Simulation summary

| Compound | Case | Method | Remark | Nuclear quadrupole coupling constant C_Q of ⁶⁷Zn [MHz] |
|---|---|---|---|---|
| amorphous ternary oxide containing indium and zinc in a mole ratio of 1 to 2 | Zn atom (bonded to 4 O; 2.41 Å from the defect) at an O vacancy holding two H (charge +2; as one H on metal and a hydroxyl; the missing O was bonded to 2 In and 2 Zn; nearest metals In at 2.1 Å, Zn at 2.1 Å, Zn at 2.4 Å, In at 2.8 Å and Zn at 3.0 Å) | LAK on r²SCAN geometries | such values missed their lab check; a learned potential made the glass; the sign means little, as η is near 1 | -20.7 |
| amorphous In-Zn oxide (In:Zn = 1:5) | Zn atom (bonded to 4 O; 3.31 Å from the defect) at an O vacancy holding one H (charge -1; as H on metal; the missing O was bonded to 1 In and 3 Zn; nearest metals Zn at 1.9 Å, Zn at 2.0 Å, Zn at 2.1 Å, In at 2.6 Å and Zn at 3.1 Å) | LAK on r²SCAN geometries | such values missed their lab check; a learned potential made the glass; metals trap two of the electrons, and in HSE06 such forms are almost never as stable as charge +1 | 9.1 |
| amorphous Ga-Zn oxide (Ga:Zn = 1:2) | Zn atom (bonded to 4 O at 1.90 to 2.10 Å), defect-free, quenched sample 7 | LAK on r²SCAN geometries | such values missed their lab check; a learned potential made the glass; the sign means little, as η is near 1 | 19.4 |